tetragonal TlPbLaSe₆ (space group I4cm); r²SCAN; net moment: 0.00 μB per atom
rhombohedral lithium cyanate (space group R3m), compare: mixture; PBE against the same mixture; energy in PBE above the mixture of its competing phases: 119 meV per atom
TiSnF8 (space group C2); r2SCAN+rVV10; density: 4.04 g/cm³; energy above competing phases: 55 meV/atom; cohesive energy: 4.65 eV/atom
orthorhombic copper silver selenide (space group Cmcm); r2SCAN+rVV10; energy of formation: -0.08 eV per atom